With r²SCAN+rVV10, we obtain for silver aluminum selenide (103) [I-42d] covered by tungsten diboride (0001) [P63/mmc] a shortest film–substrate distance of 2.54 angstrom and an interface dipole potential step ΔV of -0.591 eV.

With r²SCAN+rVV10 with HSE06 band edges, we obtain for R-3m KErS2(0001) on F-43m ZnSe(111)A, fit 2 (remark: 4f levels left out) a band offset VBM(KErS2) − VBM(ZnSe) of 1.49 eV and a band offset CBM(KErS2) − CBM(ZnSe) of 2.35 eV.

With HSE06+SOC, we obtain for the In0.5Ga0.5P/In0.125Al0.875As0.8125P0.1875 heterojunction, coherently strained to (001)-oriented GaAs a band offset CBM(In0.125Al0.875As0.8125P0.1875) − CBM(In0.5Ga0.5P) of -0.0376 eV, a band offset VBM(In0.5Ga0.5P) − VBM(In0.125Al0.875As0.8125P0.1875) of 0.0232 eV, a theoretical bandgap of In0.5Ga0.5P of 1.94 eV and a theoretical bandgap of In0.125Al0.875As0.8125P0.1875 of 1.93 eV.

With r²SCAN+rVV10 with HSE06 band edges, we obtain for the iron(II) fluoride (101) [P42/mnm]/barium nickelate (10-10) [P63/mmc] heterojunction a band offset VBM(FeF2) − VBM(BaNiO3) of 0.708 eV and a band offset CBM(FeF2) − CBM(BaNiO3) of 1.22 eV.